First-principles data

compound & space group & case & functional & median free path (heat carriers) [nm] & median speed (heat carriers) [km/s] & median lifetime (heat carriers) [ps] \\
\hline
Li8SiO6 & P6_3cm & temperature: 600 K & DFT (r2SCAN) & 12 & 5.1 & 2.3 \\